{"formula": "aqueous reaction H2O2 + H16GeOSi9 (SMILES O[Si]12[SiH2][SiH]3[SiH2][SiH]([SiH2][SiH]([SiH2]3)[GeH2]1)[SiH2]2) → H2O + H16GeO2Si9 (SMILES O[Si]12[O][GeH2][SiH]3[SiH2][SiH]([SiH2][SiH]([SiH2]3)[SiH2]1)[SiH2]2)", "case": "undissociated solutes at 1 mol L⁻¹ in pure water, no explicit solvent molecules", "xc": "ωB97M-V/C-PCM//B3LYP-D4", "remark": "checked against only a few measurements", "free energy of reaction ΔGr (T = 25 °C) [kJ mol⁻¹]": -424.8}
{"formula": "anatase TiO2", "sg": "I41/amd", "case": "Sn on Ti's site, net spin 1 μB at charge +1 and 0 μB at charge 0", "xc": "HISS", "remark": "such values missed their lab check", "photon energy of vertical emission on electron capture at charge +1, if radiative [eV]": 1.80}
{"formula": "the reaction Co(CH2CHCH2)(CO)3* → Co(CH2CHCH2)(CO)2* + CO* on Co/Si-terminated CoSi(100) precovered with 2.6 CH2CHCH2 per nm²", "case": "1.56 nm² cell", "xc": "rev-vdW-DF2", "remark": "this method missed its lab check on clean surfaces' barriers; the barrier may be too high, as the path starts above the reactants' lowest state", "activation energy (Ea) relative to the adsorbed reactant state [eV]": 0.90}
{"formula": "amorphous In-Zn-O with In:Zn = 2:1", "case": "O atom (bonded to 3 In and 1 Zn; 3.34 Å from the defect) at an O vacancy (charge 0; the missing O was bonded to 3 In; nearest metals In at 1.9 Å, In at 2.0 Å, In at 2.5 Å, Zn at 3.0 Å and Zn at 3.1 Å)", "xc": "DFT-r2SCAN", "remark": "not checked against measurements; a learned potential made the glass; with the core hole its sign may differ", "O 1s XPS binding energy shift (initial-state approximation) referenced to the mean of all O sites in the defect-free film [eV]": -0.21, "change in the atom's initial-state O 1s binding energy on introducing the defect [eV]": -0.09}
{"formula": "amorphous In-Ga-O with In:Ga = 1:5", "case": "Ga atom (bonded to 5 O; to 4 O without the defect; 2.69 Å from the defect) at interstitial H (charge -1; as a hydroxyl; nearest metals Ga at 2.3 Å, Ga at 2.5 Å, Ga at 2.6 Å, Ga at 2.7 Å and Ga at 2.7 Å)", "xc": "LAK on r2SCAN geometries", "remark": "such values missed their lab check; a learned potential made the glass; metals trap two of the electrons, and in HSE06 such forms are almost never as stable as charge +1; includes a lasting rearrangement of the glass", "NQCC C_Q for Ga-71 [MHz]": -23.7}
{"formula": "O3* dissociation to O2* + O* on O/Rh(111) with an initial coverage of 9.9 O atoms/nm²", "case": "in-plane cell area 1.01 nm²", "xc": "harmonic transition-state theory on rev-vdW-DF2", "remark": "this method missed its lab check on clean surfaces' barriers; the layer rearranges into a higher form than its reference, and a lower one may exist; the saddle has no imaginary mode on a rigid slab; the search may have missed a lower arrangement of the layer", "log10 kb (s⁻¹ per site, unit coverages) at 300 °C": -1.7}
{"formula": "zircon-type HfSiO4", "case": "Co replacing Hf (Co_Hf), μ_tot(q = -2) = 3 μB, μ_tot(q = -3) = 2 μB", "xc": "DFT-HSE06", "remark": "the host itself traps this carrier about as well", "(2-/3-) charge transition level above the VBM [eV]": 7.14, "(2-/3-) charge transition level below the CBM [eV]": 0.10}
{"formula": "non-crystalline In–Ga–Zn oxide with [In]:[Ga]:[Zn] = 4:1:1", "case": "O atom (bonded to 2 In and 1 Zn at 1.98 to 2.11 Å), undefected host, quenched structure no. 7", "xc": "HSE06 on r2SCAN geometries", "remark": "such values missed their lab check; a learned potential made the glass", "nuclear quadrupole coupling constant C_Q of ¹⁷O [MHz]": 5.63}
{"formula": "adsorbate-free rutile SnO2(110)", "case": "recoil ejection of O from the surface, PKA: outermost O, 2 O-Sn bonds to the surface, polar angle 50° from the outward normal, random unblocked azimuth, 1.29 nm² cell, 0 K", "xc": "DFT-r2SCAN", "remark": "not checked against measurements; not converged with the k-mesh", "unrelaxed binding energy of O (cost of removal as a neutral atom, all atoms fixed) [eV]": 5.53}
{"formula": "ordered Hf0.5Zr0.5O2", "sg": "Pc", "case": "La-Y pair (La_Hf–Y_Hf), polar orthorhombic phase, Hf and Zr in alternate (001) planes, charge -1, spin 1/2, about C1 symmetry, nucleus: La with 8 O at 2.29 to 2.98 Å, part of the defect, 2.29 Å from the atom with the most spin", "xc": "PBEsol on HSE06 geometries", "remark": "this charge is never the stable one; the isotropic part lacks core polarization", "A_iso(¹³⁹La) [MHz]": 83.3, "anisotropic ¹³⁹La hyperfine coupling constant b (A∥ = a + 2b) [MHz]": 57.3}
{"formula": "decomposition of surface-bound RuOF4 to surface-bound RuF4 and O on Ru(0001) with 15.7 coadsorbed Zn atoms per nm²", "case": "in-plane cell area 1.02 nm²", "xc": "rev-vdW-DF2", "remark": "this method missed its lab check on clean surfaces' barriers; the barrier may be far too high, as the path may not begin at the reactant's lowest pose", "transition-state energy relative to the gas-phase reactant [eV]": -2.36}
{"formula": "decomposition of NiCl2* to NiCl* + Cl* over silicon-terminated NiSi2(111) with preadsorbed nickel (15.6 atoms/nm²)", "case": "in-plane cell area 1.15 nm²", "xc": "optB88-vdW//rev-vdW-DF2", "remark": "the same calculation in rev-vdW-DF2 missed its lab check on clean surfaces' barriers", "activation energy (Ea) relative to the adsorbed reactant state [eV]": 0.40, "reverse reaction barrier with respect to separately adsorbed products [eV]": 0.10, "transition-state energy relative to the gas-phase reactant [eV]": -3.11}
{"formula": "InGaZnO4", "sg": "P2/m", "case": "oxygen divacancy (Va_O–Va_O), Ga and Zn ordered in rows, charge +1, spin 1/2, on the O site with 3 In and 1 Zn at a mean 2.12 Å and the O site with 3 In and 1 Zn at a mean 2.12 Å, about C2h symmetry, nucleus: In with 5 O at 2.12 to 2.20 Å, with the most spin, mean of 2 alike", "xc": "PBEsol on HSE06 geometries", "remark": "this charge is never the stable one; the isotropic part lacks core polarization", "Fermi contact hyperfine parameter a of ¹¹⁵In [MHz]": 963, "anisotropic ¹¹⁵In hyperfine interaction constant b (A∥ = a + 2b) [MHz]": 20.9}
{"formula": "α-cristobalite SiO2(101) with 4.9 single silanols per nm²", "case": "gain peak (mostly the antisymmetric deformation of CH3 bonded to C; the lower in wavenumber of 2 such) in the infrared difference spectrum (after less before, reacting groups only, field normal to the surface, 20 cm-1 line width) of the step O-H* + Hf(MeCp)2Me(OMe) → O-Hf(MeCp)2Me* + MeOH, 1.6 nm² cell", "xc": "r2SCAN+rVV10", "remark": "not checked against measurements; the product may have lower forms", "IR intensity gain per cell, expressed as a single line of equal peak height [km/mol]": 5.0}
{"formula": "rutile GeO2", "sg": "P42/mnm", "case": "As on Ge's site next to As on Ge's site, charge 0", "xc": "DFT-r2SCAN", "mean QTAIM charge q(O) of 2 atoms 1.3 Å from the centre of the defect [e]": -1.21, "mean QTAIM charge q(O) of 2 atoms 2.4 Å from the centre of the defect [e]": -1.25, "mean QTAIM charge q(O) of 2 atoms 2.5 Å from the centre of the defect [e]": -1.25, "mean QTAIM charge q(O) of 2 atoms 3.1 Å from the centre of the defect [e]": -1.24, "mean QTAIM charge q(O) of 2 atoms 3.2 Å from the centre of the defect [e]": -1.26, "mean QTAIM charge q(O) of 2 atoms 3.6 Å from the centre of the defect [e]": -1.29}
{"formula": "amorphous In-Zn oxide (In:Zn = 1:5)", "case": "Zn atom (neighbours O at 1.96, 1.96, 2.02 and 2.04 Å; nearest metal Zn at 3.10 Å; 2.66 Å from the defect) at interstitial H (charge +1; as a hydroxyl; nearest metals Zn at 2.4 Å, Zn at 2.4 Å, Zn at 2.5 Å, Zn at 2.6 Å and Zn at 2.7 Å)", "xc": "DFT-r2SCAN", "remark": "not checked against measurements; a learned potential made the glass; includes a lasting rearrangement of the glass; without the cell's charged background, about 0.2 eV higher per unit of positive charge; with the core hole its sign may differ", "Zn 1s XPS binding energy shift (initial-state approximation) referenced to the mean of all Zn sites in the defect-free film [eV]": -0.40, "change in the atom's initial-state Zn 1s binding energy on introducing the defect [eV]": -0.29}
{"formula": "bare AlN(10-10) surface", "case": "surface N atom (bonded to 3 Al, and to Si of the adsorbate; 0.1 Å above the adsorbate-free surface's top heavy atom; one of 2 alike) beside reacted trisilylamine (split into H7NSi3 (on N) and 2 × H (on Al)), at a coverage of 1.08/nm²", "xc": "r2SCAN ΔSCF on r2SCAN+rVV10 geometries", "remark": "its lab check passed, but had no case like this; other products may be lower", "N 1s BE (vs. E_vac of the adsorbate-free surface, one-point calibration to experiment) [eV]": 402.17, "nitrogen 1s core-electron binding energy shift (ΔCEBE) from the same level in the substrate [eV]": 1.06, "initial-state N 1s chemical shift referenced to the substrate signal [eV]": 0.82, "final-state (screening) contribution to the N 1s binding energy shift from the substrate line [eV]": 0.24}
{"formula": "amorphous Ga-Zn-O with Ga:Zn = 1:2", "case": "Zn atom (bonded to 5 O at 1.94 to 2.31 Å), undefected host, quenched structure no. 3", "xc": "DFT-r2SCAN", "remark": "such values missed their lab check; a learned potential made the glass; the sign means little, as η is near 1", "⁶⁷Zn quadrupolar coupling constant C_Q [MHz]": -20.8, "electric field gradient asymmetry parameter": 0.94}
{"formula": "amorphous Al2O3 with 7.2 OH per nm²", "case": "C atom (bonded to O and 2 C; one of 2 alike) of intact adsorbed 2,2,6,6-tetramethyl-3,5-heptanedione (enol), coverage 0.45 per nm²", "xc": "HSE06 ΔSCF on r2SCAN+rVV10 geometries", "remark": "not checked against measurements; one small patch, and a learned potential made the glass; the surface is metastable, as it has a lower form; less sure, as electrons probably drifted into a level that the hole pulls down", "core-level C 1s binding-energy shift (relative to C bonded to O and 2 C in gaseous Hthd, a mean over 2 such atoms) [eV]": 0.40}
{"formula": "the reaction H2* + F* → HF* + H* on Si-terminated ZrSi2(021) (axes c < a < b)", "xc": "RPBE//rev-vdW-DF2", "remark": "not checked against measurements", "surface reaction energy ΔE, each adsorbate in its own cell [eV]": 0.54}
{"formula": "dysprosium(III) oxide", "sg": "Ia-3, no. 206", "case": "copper on the dysprosium site, Wyckoff 8a site, 6-fold coordinated by O, mean neighbour distance 2.28 Å", "xc": "DFT-HSE06", "remark": "less sure for a partly filled d or f shell; a charge may not be stable; the carriers may be the host's own; the host's gap may be too narrow; this method missed its lab check", "(2+/+) charge transition level above the VBM [eV]": 0.33, "(2+/+) charge transition level below the CBM [eV]": 5.14}
{"formula": "amorphous Al2O3 film on a β-Ga2O3(-201) substrate", "case": "Ga atom (bonded to 4 O at 1.82 to 1.89 Å; 3.3 Å from the defect's centre; 0.5 Å into the amorphous Al2O3 from the interface) at an O vacancy with added 2 H (charge +4; 2.5 Å into the β-Ga2O3 from the interface) in a stack", "xc": "DFT-HSE06", "remark": "one small model of the interface; the glass has partly ordered; includes a wider rearrangement of the stack; atoms move off their sites; the passivant doesn't stay bonded at the defect", "ground-state intrinsic atomic orbital (IAO) charge on the gallium atom [e]": 1.13}
{"formula": "reactant complex of the gas-phase reaction Mo(MeCp)(CO)(NO) + Si(OH)3(Si(OH)3) → Mo(Si(OH)3)2(MeCp)(CO)(NO)", "case": "singlet; second reactant: a molecular model of an oxygen vacancy, which is an Si-Si bond; surface modeled: silica", "xc": "r2SCAN-D4//ωB97X-D3(BJ)", "remark": "not checked against measurements", "H(298 K) − ΣH(free reactants, 298 K) [kJ mol⁻¹]": -139.3}
{"formula": "tetragonal P42/nmc ZrO2 with Nd substituting 6.25% of the cation sites and charge-compensating vacancies on 1.56% of the O sites", "case": "film constrained in plane to the (111) net of the polar phase, biaxially strained by +2%, own lowest-energy orientation, alloy modeled by one Zr30Nd2O63 SQS", "xc": "r2SCAN+rVV10", "remark": "the tetragonal cell is distorted, and is tetragonal only on average", "ρ [g cm⁻³]": 6.010, "effective polar-mode frequency [cm-1]": 182}